DFT results

According to r2SCAN, NaKTeF6 (P312, no. 149) has a quadrupole coupling size (Na) of 1.31 MHz, a highest NQR line (Na) of 0.655 MHz, a field gradient Vzz (Te) of 2.26 ×10²¹ V/m², a field gradient's asymmetry (Te) of 0.00, a field gradient Vzz (F) of 8.71 ×10²¹ V/m² and a field gradient's asymmetry (F) of 0.09.
According to r2SCAN, Cu2CoZr3 (Cmmm, no. 65) has a quadrupole coupling size (Cu) of 0.807 MHz and a highest NQR line (Cu) of 0.429 MHz.
According to r2SCAN+rVV10, Na3Ti2VTe6 (C2/m) has a quadrupole coupling size (V) of 3.81 MHz and a highest NQR line (V) of 0.814 MHz.
At the r2SCAN level, Zr2AuIn (I4/mmm) shows a quadrupole coupling size (In) of 312 MHz and a highest NQR line (In) of 52.0 MHz.